Relaxed structures from a DFT study of Ga on Al's site near the interface of Al2O3 on cation-terminated In0.5Ga0.5As(001)

They can include metastable forms and reference structures, such as a clean host or a free molecule. Learned potentials proposed many of the starting structures, and made any amorphous part.

A periodic cell (Al57As48Ga29H2In28O98), relaxed in r2SCAN:
262
Lattice="11.849 0 0 0 11.7451 0 0.4268 0.5867 31.418" pbc="T T T"
In 6.508 5.651 0.004
Ga 9.057 3.09 0.196
Ga 2.705 3.287 0.313
In 0.142 6.011 0.336
In 6.128 11.73 0.504
Ga 2.939 8.993 0.702
Ga 8.995 9.284 0.75
As 4.414 4.725 1.553
As 7.65 1.716 1.711
As 10.253 4.64 1.723
As 7.591 7.45 1.718
As 1.707 1.611 1.826
As 10.573 10.805 1.773
As 1.613 7.434 1.928
As 4.39 10.497 1.961
In 5.937 3.209 3.096
Ga 9.067 0.28 3.237
In 11.883 3.116 3.164
In 11.859 9.104 3.243
Ga 3.158 6.05 3.256
Ga 8.906 6.08 3.253
In 6.02 8.901 3.254
Ga 3.05 0.255 3.373
As 1.712 4.561 4.635
As 7.652 10.473 4.624
As 4.474 1.727 4.718
As 7.556 4.587 4.684
As 10.325 7.54 4.688
As 10.324 1.748 4.76
As 4.399 7.547 4.773
As 1.68 10.474 4.751
In 6.066 0.191 6.131
In 0.127 6.073 6.11
Ga 8.973 9.027 6.143
In 11.931 0.232 6.182
Ga 3.057 3.152 6.163
Ga 8.943 3.184 6.19
In 6.023 6.075 6.195
Ga 3.04 9.038 6.213
As 1.691 1.702 7.644
As 7.608 1.684 7.649
As 4.403 4.618 7.646
As 10.346 4.648 7.619
As 1.673 7.555 7.64
As 7.611 7.583 7.64
As 4.431 10.516 7.634
As 10.323 10.494 7.629
Ga 3.06 0.234 9.096
Ga 8.979 0.221 9.104
In 6.01 3.161 9.113
In 11.926 3.168 9.104
Ga 3.047 6.095 9.092
Ga 8.993 6.12 9.084
In 6.002 9.04 9.117
In 11.912 9.026 9.1
As 1.663 10.516 10.547
As 4.409 1.702 10.581
As 10.344 1.685 10.583
As 1.662 4.67 10.566
As 7.624 4.661 10.554
As 4.415 7.538 10.575
As 10.343 7.551 10.594
As 7.611 10.505 10.578
In 6.053 0.272 12.041
Ga 3.03 3.202 11.995
Ga 8.992 3.202 12.015
Ga 3.005 9.012 11.973
Ga 8.959 9.014 12.031
In 6.048 6.113 12.072
In 11.943 6.111 12.101
In 11.94 11.966 12.073
As 4.392 10.48 13.367
As 1.653 1.798 13.482
As 7.632 1.791 13.502
As 4.411 4.631 13.488
As 10.308 10.463 13.501
As 10.355 4.614 13.561
As 1.667 7.624 13.563
As 7.648 7.565 13.579
Ga 3.07 12.002 14.748
Ga 3.059 6.101 14.936
In 5.988 9.117 14.903
Ga 8.996 12.02 14.898
In 5.968 3.177 15.012
In 11.935 3.191 15.114
Ga 9.006 6.046 15.066
In 11.801 8.977 15.069
As 1.595 10.7 16.204
As 4.492 1.461 16.338
As 7.458 10.754 16.311
As 4.499 7.545 16.389
As 10.367 1.567 16.514
As 7.631 4.534 16.537
As 1.777 4.689 16.491
As 10.362 7.427 16.682
Ga 2.895 9.049 17.387
Ga 8.751 9.109 17.513
Ga 3.087 2.905 17.65
In 6.413 6.437 17.819
In 0.437 0.487 18.036
Ga 8.871 2.822 18.004
O 1.516 7.992 18.122
In 6.082 0.399 18.276
In 0.471 6.18 18.271
O 7.375 8.159 18.409
O 1.649 2.113 18.616
O 7.836 1.509 18.932
O 4.35 3.335 18.973
H 9.641 3.707 19.021
O 2.8 10.029 19.062
O 8.741 10.169 19.137
O 3.444 6.05 19.524
Al 1.338 8.979 19.549
O 4.339 0.716 19.604
O 0.787 4.64 19.749
O 5.719 10.251 19.669
Al 4.621 4.84 19.811
O 6.121 5.822 19.828
Al 7.216 9.305 19.768
O 11.485 9.339 19.807
O 11.671 11.764 19.967
Al 1.191 2.969 20.088
Al 10.19 10.66 20.131
Al 4.033 10.799 20.118
O 11.796 6.969 20.453
Al 4.395 2.246 20.605
Al 8.019 1.488 20.751
O 11.478 2.527 20.79
O 6.289 2.21 20.926
O 2.273 8.321 20.905
Al 3.155 6.842 21.002
O 9.578 0.514 21.1
O 2.631 2.964 21.131
Al 0.519 5.537 21.223
O 7.225 8.227 21.215
Al 11.007 8.344 21.313
O 4.793 4.042 21.411
Al 6.244 6.722 21.388
O 9.612 9.565 21.436
O 8.581 3.115 21.509
Al 11.432 0.878 21.616
O 3.186 10.642 21.756
Al 10.318 3.31 21.918
Al 6.73 3.691 21.936
O 7.361 11.928 21.93
O 2.169 5.691 21.983
O 4.601 6.988 22.014
O 4.33 1.178 22.191
O 11.017 4.923 22.201
O 1.255 0.964 22.361
O 6.984 5.446 22.389
Al 2.152 9.28 22.39
Al 3.119 4.133 22.472
O 9.913 7.397 22.478
Al 8.515 8.575 22.516
O 0.341 9.064 22.488
Al 6.005 1.076 22.643
Al 8.98 11.507 22.815
Al 2.862 12.114 22.819
O 10.855 11.478 23.008
O 11.036 2.349 23.226
O 6.538 2.692 23.392
Al 10.362 6.023 23.461
O 2.859 8.145 23.587
O 1.647 3.804 23.658
O 4.227 4.856 23.708
O 8.531 9.975 23.7
Al 1.071 2.103 23.776
Al 3.861 6.653 23.832
Al 11.792 10.254 23.758
O 7.626 7.694 23.856
O 8.863 1.19 23.958
Al 7.45 5.976 24.041
O 1.777 10.427 23.964
O 2.796 1.365 24.323
O 9.061 5.161 24.253
O 6.237 12.163 24.405
O 11.787 6.382 24.452
Al 7.357 1.773 24.633
Al 1.226 5.155 24.784
Al 10.351 1.699 24.883
O 5.225 6.948 24.894
Al 2.312 9.072 24.979
Al 8.178 8.924 25.135
O 12.117 1.466 25.211
O 11.052 9.604 25.204
Al 5.117 4.751 25.252
O 6.893 4.842 25.269
O 2.686 5.995 25.281
O 9.516 7.565 25.609
Al 11.35 7.778 25.696
O 6.38 9.511 25.675
O 10.295 3.355 25.761
Al 8.616 4.123 25.754
Al 3.664 1.604 25.859
O 4.645 3.129 25.93
Al 6.024 11.256 25.928
O 7.856 2.505 26.116
Al 5.189 8.264 26.078
O 1.181 8.357 26.105
O 3.564 8.998 26.154
O 9.8 0.519 26.275
O 1.039 4.457 26.405
O 4.523 11.954 26.479
O 8.778 9.768 26.663
Al 10.437 10.569 26.685
Al 0.739 1.151 26.849
O 4.699 5.404 26.941
Al 2.783 5.232 27.013
O 2.362 1.697 27.089
Al 11.404 3.739 27.131
O 11.18 6.668 27.141
O 7.39 7.138 27.104
O 12.167 11.247 27.074
Al 9.319 6.643 27.158
O 6.931 11.964 27.294
Al 8.457 1.171 27.363
O 8.976 4.916 27.362
Al 2.428 8.336 27.428
Al 4.934 3.708 27.726
O 4.995 7.822 27.791
O 11.518 2.126 27.889
Al 6.008 6.309 28.035
O 2.145 6.641 27.957
Ga 8.047 8.697 27.962
O 3.174 3.959 28.223
O 10.965 9.499 28.277
O 4.872 2.141 28.422
O 6.457 4.53 28.398
Al 0.466 6.215 28.381
Al 5.166 12.11 28.416
O 4.84 10.305 28.545
O 8.888 2.504 28.597
O 2.01 9.601 28.609
O 11.787 4.573 28.733
O 9.255 7.504 28.746
Al 0.47 10.551 28.672
Al 3.029 2.13 28.76
Al 8.14 4.089 28.779
O 9.195 11.875 28.817
Al 10.454 1.432 29.233
Al 5.473 8.783 29.298
O 7.189 9.527 29.28
O 3.418 12.18 29.273
Al 10.61 8.295 29.523
Al 3.334 10.453 29.562
Al 7.798 11.169 29.646
O 6.166 7.037 29.71
O 11.754 11.876 29.724
O 11.951 7.16 29.79
O 1.683 2.313 29.943
O 6.375 12.183 29.865
Al 0.532 3.596 30.096
O 8.343 4.671 30.474
O 10.825 2.727 30.587
H 4.099 3.316 30.647
O 4.218 9.068 30.556
O 1.482 4.722 31.131
O 10.465 8.884 31.098
O 2.25 10.643 31.075
In 1.151 0.652 31.344
O 8.182 11 31.367

A periodic cell (Al57As48Ga29H2In28O98), relaxed in HSE06:
262
Lattice="11.849 0 0 0 11.7451 0 0.4268 0.5867 31.418" pbc="T T T"
In 6.457 5.666 0.016
Ga 9.026 3.084 0.166
Ga 2.668 3.265 0.303
In 0.106 5.984 0.345
In 6.098 11.721 0.492
Ga 2.909 9.032 0.719
Ga 8.933 9.264 0.734
As 4.391 4.701 1.553
As 7.622 1.707 1.696
As 10.224 4.618 1.725
As 7.545 7.438 1.739
As 1.66 1.597 1.82
As 10.542 10.766 1.755
As 1.586 7.432 1.912
As 4.373 10.514 1.985
In 5.924 3.198 3.095
Ga 9.044 0.267 3.218
In 11.856 3.106 3.171
Ga 3.132 6.045 3.245
In 11.837 9.091 3.245
Ga 8.883 6.069 3.257
In 5.987 8.901 3.27
Ga 3.022 0.268 3.381
As 1.683 4.559 4.631
As 7.628 10.471 4.624
As 4.458 1.732 4.722
As 7.531 4.577 4.687
As 10.307 7.533 4.691
As 1.651 10.471 4.749
As 10.302 1.73 4.754
As 4.373 7.536 4.775
In 6.046 0.191 6.131
In 0.109 6.07 6.112
Ga 8.954 9.025 6.145
In 11.91 0.227 6.183
Ga 3.038 3.157 6.166
Ga 8.925 3.173 6.19
In 6.004 6.071 6.194
Ga 3.017 9.035 6.213
As 1.67 1.699 7.641
As 10.334 4.64 7.617
As 1.65 7.552 7.643
As 7.589 7.578 7.639
As 4.419 10.511 7.63
As 10.311 10.491 7.632
As 7.586 1.679 7.651
As 4.391 4.618 7.65
Ga 3.046 0.233 9.094
Ga 8.966 0.218 9.108
In 5.996 3.161 9.115
In 11.914 3.167 9.105
Ga 3.034 6.096 9.096
Ga 8.979 6.116 9.083
In 5.989 9.039 9.115
In 11.899 9.028 9.103
As 1.649 10.515 10.549
As 4.401 1.7 10.58
As 10.338 1.684 10.584
As 1.647 4.667 10.567
As 7.608 4.659 10.556
As 4.409 7.54 10.577
As 10.335 7.549 10.592
As 7.595 10.502 10.58
In 6.043 0.273 12.041
Ga 3.023 3.199 11.998
Ga 8.983 3.2 12.016
Ga 2.999 9.015 11.978
Ga 8.951 9.013 12.032
In 11.934 0.226 12.075
In 6.041 6.116 12.074
In 11.937 6.115 12.098
As 4.39 10.484 13.373
As 1.645 1.795 13.49
As 7.62 1.788 13.503
As 4.41 4.63 13.487
As 10.307 10.465 13.499
As 10.354 4.619 13.555
As 1.659 7.623 13.564
As 7.64 7.564 13.581
Ga 3.07 12.004 14.763
Ga 3.057 6.099 14.94
In 5.989 9.123 14.901
Ga 8.991 12.019 14.9
In 5.965 3.18 15.012
In 11.933 3.204 15.107
Ga 9.009 6.048 15.068
In 11.804 8.987 15.065
As 1.591 10.7 16.22
As 4.504 1.465 16.348
As 7.457 10.748 16.319
As 4.508 7.546 16.382
As 10.366 1.585 16.503
As 7.627 4.538 16.536
As 1.772 4.689 16.498
As 10.379 7.428 16.676
Ga 2.906 9.046 17.394
Ga 8.759 9.098 17.514
Ga 3.089 2.906 17.664
In 6.416 6.441 17.821
In 0.425 0.509 18.022
Ga 8.865 2.822 18.012
O 1.532 7.992 18.136
In 6.099 0.396 18.284
In 0.485 6.188 18.283
O 7.383 8.154 18.412
O 1.643 2.118 18.62
O 7.841 1.506 18.945
O 4.356 3.334 18.978
H 9.638 3.713 19.027
O 2.84 10.019 19.066
O 8.766 10.154 19.133
O 3.453 6.041 19.532
O 4.372 0.712 19.61
Al 1.374 8.984 19.561
O 5.751 10.256 19.679
O 0.772 4.635 19.754
Al 4.628 4.834 19.82
O 6.126 5.818 19.821
Al 7.239 9.297 19.772
O 11.532 9.35 19.829
O 11.659 11.778 19.941
Al 1.196 2.971 20.097
Al 10.211 10.647 20.132
Al 4.062 10.797 20.128
O 11.803 6.963 20.451
Al 4.41 2.246 20.612
Al 8.034 1.492 20.766
O 11.495 2.523 20.822
O 6.304 2.214 20.937
O 2.298 8.319 20.912
Al 3.163 6.832 21.009
O 9.594 0.505 21.115
O 2.643 2.962 21.126
Al 0.514 5.533 21.229
O 7.245 8.215 21.216
Al 11.043 8.344 21.321
O 4.806 4.035 21.411
Al 6.257 6.714 21.38
O 9.636 9.538 21.416
O 8.6 3.112 21.519
Al 11.448 0.861 21.61
O 3.204 10.643 21.756
Al 10.332 3.305 21.945
Al 6.741 3.693 21.947
O 7.384 11.947 21.949
O 2.166 5.684 21.977
O 4.617 6.98 22.005
O 4.341 1.177 22.198
O 11.02 4.926 22.222
O 1.263 0.959 22.372
O 6.994 5.45 22.394
Al 2.184 9.273 22.402
Al 3.121 4.131 22.465
O 9.95 7.402 22.494
Al 8.548 8.566 22.507
O 0.375 9.063 22.494
Al 6.018 1.086 22.648
Al 9.008 11.523 22.821
Al 2.873 12.11 22.829
O 10.887 11.464 23.006
O 11.042 2.364 23.266
O 6.561 2.692 23.395
Al 10.37 6.031 23.486
O 1.654 3.798 23.641
O 2.883 8.127 23.578
O 4.226 4.852 23.69
O 8.57 9.979 23.673
Al 1.073 2.101 23.783
Al 3.885 6.652 23.824
Al 11.841 10.249 23.761
O 7.67 7.703 23.868
O 8.889 1.182 23.984
O 1.825 10.413 23.969
Al 7.423 5.992 24.058
O 2.794 1.364 24.331
O 9.054 5.189 24.275
O 6.244 12.175 24.405
O 11.807 6.383 24.469
Al 7.374 1.769 24.631
Al 1.256 5.153 24.762
Al 10.355 1.724 24.921
O 5.276 6.873 24.877
Al 2.406 9.065 24.999
Al 8.19 8.969 25.108
O 12.122 1.498 25.24
Al 5.105 4.796 25.249
O 11.107 9.585 25.21
O 6.886 4.832 25.271
O 2.713 5.976 25.275
O 6.414 9.537 25.635
O 9.545 7.567 25.668
Al 11.472 7.806 25.711
O 10.289 3.391 25.813
Al 8.594 4.147 25.761
Al 3.667 1.619 25.863
O 4.619 3.163 25.931
Al 6.021 11.257 25.919
O 7.867 2.512 26.106
Al 5.357 8.172 26.146
O 1.311 8.349 26.142
O 3.733 8.981 26.066
O 9.82 0.529 26.308
O 1.08 4.419 26.37
O 4.537 11.979 26.479
O 8.791 9.78 26.64
Al 10.455 10.562 26.682
Al 0.755 1.123 26.859
Al 2.76 5.197 27.004
O 4.658 5.414 26.951
O 2.369 1.681 27.1
Al 11.479 3.702 27.119
Al 9.536 6.611 27.143
O 11.297 6.664 27.142
O 6.885 7.392 27.061
O 12.184 11.222 27.06
O 8.859 5.015 27.345
O 6.939 11.968 27.288
Al 8.453 1.195 27.373
Al 2.739 8.267 27.474
Al 4.914 3.707 27.716
O 11.544 2.109 27.901
O 4.594 7.801 27.944
Ga 7.968 8.7 27.876
O 2.171 6.59 27.977
Al 5.796 6.327 28.119
O 3.166 3.939 28.23
O 10.98 9.473 28.256
O 4.879 2.146 28.415
O 6.385 4.577 28.441
Al 0.529 6.216 28.428
Al 5.173 12.118 28.401
O 4.854 10.312 28.528
O 8.864 2.558 28.574
O 9.184 7.5 28.624
O 2.083 9.571 28.587
Al 0.523 10.489 28.637
O 11.81 4.564 28.706
Al 3.038 2.123 28.767
Al 8.084 4.131 28.772
O 9.175 11.914 28.842
Al 10.469 1.413 29.222
Al 5.439 8.81 29.328
O 7.186 9.523 29.255
O 3.445 12.186 29.279
Al 10.543 8.275 29.476
Al 3.344 10.466 29.562
Al 7.776 11.167 29.635
O 6.115 7.083 29.727
O 11.772 11.835 29.684
O 11.875 7.134 29.808
O 6.363 12.188 29.862
O 1.682 2.298 29.953
Al 0.524 3.576 30.078
O 8.309 4.696 30.472
O 10.811 2.718 30.567
H 4.083 3.305 30.645
O 4.246 9.15 30.604
O 10.312 8.84 31.037
O 1.454 4.715 31.115
O 2.23 10.654 31.062
In 1.111 0.632 31.332
O 8.132 10.991 31.364

A periodic cell (Al57As48Ga29H2In28O98), relaxed in HSE06:
262
Lattice="11.849 0 0 0 11.7451 0 0.4268 0.5867 31.418" pbc="T T T"
In 6.482 5.659 0.008
Ga 9.047 3.093 0.188
Ga 2.692 3.281 0.306
In 0.137 6 0.329
In 6.133 11.717 0.503
Ga 2.936 8.998 0.684
Ga 8.985 9.279 0.729
As 4.417 4.707 1.558
As 7.644 1.708 1.711
As 10.255 4.633 1.724
As 7.582 7.444 1.718
As 1.694 1.606 1.824
As 10.569 10.789 1.773
As 1.608 7.432 1.914
As 4.396 10.488 1.96
In 5.939 3.198 3.101
Ga 9.063 0.272 3.235
In 11.877 3.11 3.168
Ga 3.154 6.046 3.247
In 11.857 9.092 3.242
Ga 8.905 6.076 3.251
In 6.018 8.893 3.257
Ga 3.048 0.249 3.367
As 1.702 4.561 4.632
As 7.644 10.469 4.625
As 4.473 1.722 4.717
As 7.551 4.583 4.683
As 10.326 7.535 4.69
As 1.672 10.469 4.747
As 10.324 1.739 4.76
As 4.398 7.539 4.771
In 6.062 0.188 6.131
In 0.125 6.07 6.111
Ga 8.97 9.023 6.144
In 11.929 0.226 6.18
Ga 3.053 3.15 6.161
Ga 8.941 3.18 6.19
In 6.021 6.07 6.193
Ga 3.038 9.034 6.21
As 1.684 1.698 7.642
As 7.601 1.681 7.649
As 4.405 4.614 7.646
As 10.348 4.644 7.62
As 1.666 7.552 7.641
As 7.603 7.578 7.639
As 4.433 10.511 7.633
As 10.326 10.492 7.63
Ga 3.058 0.231 9.095
Ga 8.978 0.218 9.105
In 6.007 3.158 9.113
In 11.925 3.166 9.104
Ga 3.046 6.093 9.093
Ga 8.991 6.116 9.085
In 6 9.037 9.116
In 11.912 9.025 9.1
As 1.658 10.514 10.549
As 4.411 1.7 10.581
As 10.347 1.684 10.584
As 1.656 4.666 10.567
As 7.617 4.658 10.556
As 4.418 7.538 10.577
As 10.345 7.551 10.593
As 7.604 10.502 10.579
In 6.05 0.27 12.041
Ga 3.029 3.198 11.997
Ga 8.989 3.199 12.015
Ga 3.006 9.012 11.977
Ga 8.958 9.013 12.032
In 6.047 6.113 12.072
In 11.944 6.113 12.097
In 11.94 11.967 12.073
As 4.395 10.482 13.374
As 1.65 1.793 13.489
As 7.625 1.786 13.503
As 4.415 4.63 13.487
As 10.312 10.465 13.501
As 10.358 4.618 13.556
As 1.663 7.622 13.564
As 7.643 7.563 13.581
Ga 3.071 12 14.764
Ga 3.06 6.098 14.938
In 5.989 9.118 14.903
Ga 8.993 12.016 14.902
In 5.968 3.179 15.009
In 11.934 3.198 15.104
Ga 9.009 6.046 15.067
In 11.806 8.985 15.065
As 1.588 10.701 16.223
As 4.503 1.466 16.347
As 7.458 10.745 16.319
As 4.503 7.546 16.387
As 10.365 1.583 16.505
As 7.625 4.538 16.535
As 1.773 4.684 16.492
As 10.376 7.426 16.676
Ga 2.896 9.044 17.398
Ga 8.755 9.095 17.517
Ga 3.087 2.904 17.664
In 6.408 6.435 17.824
In 0.419 0.507 18.03
Ga 8.858 2.821 18.009
O 1.521 7.987 18.137
In 6.089 0.393 18.278
In 0.481 6.179 18.271
O 7.375 8.15 18.41
O 1.644 2.115 18.622
O 7.829 1.505 18.939
O 4.346 3.335 18.987
H 9.629 3.711 19.027
O 2.821 10.015 19.072
O 8.754 10.149 19.139
O 3.444 6.044 19.54
O 4.359 0.712 19.61
Al 1.352 8.974 19.563
O 5.734 10.253 19.672
O 0.78 4.639 19.751
Al 4.617 4.835 19.828
O 6.114 5.819 19.826
Al 7.223 9.295 19.767
O 11.508 9.345 19.83
O 11.653 11.771 19.948
Al 1.194 2.972 20.096
Al 10.196 10.65 20.137
Al 4.047 10.797 20.124
O 11.802 6.967 20.454
Al 4.404 2.246 20.613
Al 8.023 1.486 20.759
O 11.485 2.523 20.797
O 6.296 2.213 20.934
O 2.285 8.32 20.917
Al 3.155 6.836 21.014
O 9.578 0.506 21.104
O 2.633 2.965 21.138
Al 0.516 5.535 21.225
O 7.227 8.217 21.212
Al 11.019 8.34 21.32
O 4.796 4.036 21.422
Al 6.246 6.714 21.387
O 9.618 9.549 21.433
O 8.589 3.11 21.511
Al 11.433 0.871 21.611
O 3.192 10.646 21.759
Al 10.324 3.303 21.922
Al 6.738 3.686 21.944
O 7.368 11.935 21.939
O 2.164 5.687 21.988
O 4.606 6.981 22.016
O 4.34 1.177 22.194
O 11.017 4.919 22.204
O 1.257 0.962 22.361
O 6.99 5.441 22.387
Al 2.16 9.283 22.396
Al 3.117 4.134 22.477
O 9.92 7.391 22.479
Al 8.521 8.565 22.511
O 0.351 9.054 22.497
Al 6.014 1.08 22.649
Al 8.988 11.504 22.814
Al 2.868 12.123 22.814
O 10.865 11.466 22.994
O 11.04 2.347 23.231
O 6.553 2.687 23.396
Al 10.364 6.02 23.464
O 2.871 8.143 23.585
O 1.649 3.802 23.663
O 4.226 4.861 23.71
O 8.536 9.967 23.689
Al 1.07 2.101 23.773
Al 3.866 6.652 23.831
Al 11.798 10.248 23.756
O 7.629 7.691 23.853
O 8.878 1.18 23.963
Al 7.454 5.973 24.039
O 1.78 10.415 23.964
O 2.796 1.364 24.322
O 9.061 5.162 24.256
O 6.249 12.164 24.409
O 11.786 6.377 24.454
Al 7.374 1.764 24.629
Al 1.23 5.156 24.783
Al 10.354 1.706 24.891
O 5.225 6.946 24.897
Al 2.313 9.059 24.974
Al 8.182 8.924 25.127
O 12.118 1.475 25.213
O 11.055 9.606 25.203
Al 5.113 4.77 25.258
O 6.891 4.846 25.265
O 2.69 5.994 25.28
O 9.517 7.567 25.604
Al 11.346 7.778 25.692
O 6.378 9.516 25.673
O 10.296 3.362 25.764
Al 8.615 4.127 25.757
Al 3.664 1.617 25.86
O 4.632 3.149 25.933
Al 6.03 11.263 25.935
O 7.866 2.506 26.106
Al 5.189 8.267 26.076
O 1.176 8.356 26.096
O 3.556 8.987 26.157
O 9.806 0.526 26.282
O 1.038 4.469 26.406
O 4.534 11.974 26.476
O 8.781 9.77 26.652
Al 10.438 10.574 26.68
Al 0.736 1.157 26.848
O 4.697 5.417 26.948
Al 2.782 5.24 27.012
O 2.359 1.702 27.085
Al 11.409 3.744 27.128
O 11.175 6.675 27.14
O 7.397 7.144 27.104
O 12.162 11.257 27.074
Al 9.315 6.649 27.153
O 6.939 11.971 27.299
Al 8.462 1.181 27.363
O 8.97 4.923 27.361
Al 2.409 8.344 27.424
Al 4.927 3.721 27.725
O 5.014 7.833 27.787
O 11.52 2.135 27.888
Al 6.015 6.321 28.037
O 2.138 6.651 27.952
Ga 8.049 8.704 27.953
O 3.17 3.968 28.22
O 10.966 9.509 28.278
O 4.867 2.156 28.421
O 6.453 4.541 28.396
Al 0.462 6.215 28.375
Al 5.159 12.125 28.415
O 4.839 10.318 28.536
O 8.885 2.516 28.591
O 2.003 9.613 28.603
O 11.788 4.575 28.728
O 9.258 7.517 28.734
Al 0.464 10.564 28.67
Al 3.027 2.138 28.754
Al 8.134 4.097 28.778
O 9.19 11.892 28.819
Al 10.452 1.443 29.226
Al 5.473 8.796 29.287
O 7.184 9.539 29.26
O 3.421 12.189 29.258
Al 10.614 8.295 29.514
Al 3.333 10.463 29.549
Al 7.784 11.183 29.628
O 6.166 7.048 29.713
O 11.751 11.886 29.723
O 11.948 7.154 29.788
O 1.683 2.312 29.943
O 6.366 12.193 29.87
Al 0.529 3.593 30.087
O 8.326 4.671 30.477
O 4.213 9.078 30.538
O 10.817 2.735 30.578
H 4.094 3.317 30.639
O 1.472 4.716 31.129
O 10.454 8.874 31.087
O 2.258 10.663 31.065
In 1.141 0.651 31.344
O 8.173 10.995 31.348
